First-principles data

Task: estimate the r2SCAN+rVV10 result for orthorhombic La$_3$Te (Pnma).
Answer: formation energy from the elements -0.90 eV atom⁻¹

Q: What does r²SCAN give for La2Pd6Au (P-3m1)?
A: The formation energy from the elements is -0.71 eV atom⁻¹.

Task: estimate the r2SCAN+rVV10 result for LaYS3 (Pnma).
Answer: formation energy from the elements -2.48 eV atom⁻¹

Task: estimate the r2SCAN+rVV10 result for orthorhombic La$_4$InBiO (Cmcm).
Answer: formation energy from the elements -1.45 eV atom⁻¹

Q: What does r²SCAN give for orthorhombic Sr$_3$Zn$_2$Si$_3$ (Cmcm)?
A: The formation energy from the elements is -0.45 eV atom⁻¹.

Task: estimate the r²SCAN result for orthorhombic La$_3$YGe$_2$C (Immm).
Answer: formation energy from the elements -0.71 eV atom⁻¹

Q: What does r²SCAN give for trigonal Fe$_5$Si (P$\bar{3}$m1)?
A: The formation energy from the elements is -0.16 eV atom⁻¹.

Task: estimate the r2SCAN+rVV10 result for monoclinic La$_6$As$_3$SeS$_2$ (C2/m).
Answer: formation energy from the elements -2.15 eV atom⁻¹